## Nb [Im-3m]
DFT-PBEsol results
DOS within ~0.2 eV of EF: 1.468 states/eV per atom
mean Fermi speed: 5.767 10⁵ m/s
Voigt–Reuss–Hill shear modulus: 30.59 GPa
polycrystalline Young's modulus (Hill): 86.93 GPa
elastic stiffness constant C11: 264.6 GPa
elastic stiffness constant C12: 142.5 GPa
lab value: shear modulus = 37.5 GPa (bcc), Young's modulus = 104.9 GPa (bcc, polycrystal, 298 K), C11 = 245 GPa (bcc), C12 = 134.5 GPa (bcc, single crystal, 300 K, adiabatic)

## NbTiMoN3 [Amm2], (001) in-plane biaxial strain of +1.6%
optB88-vdW results
DOS within ~0.2 eV of EF: 0.114 states/eV per atom
strain energy Es: 11.71 meV atom⁻¹
mean in-plane normal stress in the tension-positive convention: 11.14 GPa

## Sn4SSeTe2 [Pm], keeping the Cd4SSeTe2 lattice
rev-vdW-DF2 results
remark: doubtful
DOS within ~0.2 eV of EF: 0.103 states/eV per atom

## Be2TaVC2 [P-6m2], keeping the Be2TaVB2 lattice
DFT (LDA) results
DOS within ~0.2 eV of EF: 0.483 states/eV per atom

## GaAlNAs [P3m1], under uniaxial strain of +1.5% in the [0001] direction, other dimensions fixed
DFT-PBE results
DOS within ~0.2 eV of EF: 0.111 states/eV per atom
strain energy Es: 2.230 meV atom⁻¹
σ (uniaxial, tension positive): 2.828 GPa

## Zr4C3N [R-3m], (10-10) in-plane biaxial strain of +1.6%
AM05 results
DOS within ~0.2 eV of EF: 0.173 states/eV per atom

## FeCoMnNi [Pmmm]
vdW-DF-cx results
remark: not the ground state
DOS within ~0.2 eV of EF: 1.442 states/eV per atom
mean Fermi speed: 2.473 10⁵ m/s
spin polarisation of the electronic states near the Fermi level: 37.74 %
maximum local spin moment: 1.619 Bohr magnetons

## ZrMoGeSi3 [Amm2]
SCAN results
DOS within ~0.2 eV of EF: 0.371 states/eV per atom

## A15 Nb3Al [Pm-3n]
DFT-PBEsol results
DOS within ~0.2 eV of EF: 1.523 states/eV per atom

## Ti4GaC2Bi [P-6m2], under uniaxial strain of +1.5% in the [0001] direction, other dimensions fixed
DFT-r2SCAN results
DOS within ~0.2 eV of EF: 0.456 states/eV per atom

## Nb2SnMoS8, nanosheet, uniaxially strained by +3.2% along a shortest lattice vector
GFN1-xTB (tight binding) results
DOS within ~0.2 eV of EF: 0.586 states/eV per atom
strain energy Es: 5.061 meV atom⁻¹
uniaxial stress (tension positive): 1.644 N/m

## KLaRu2O6 [Imm2]
optB88-vdW results
DOS within ~0.2 eV of EF: 0.531 states/eV per atom
spin polarisation of the electronic states near the Fermi level: -14.32 %
maximum local spin moment: 1.168 Bohr magnetons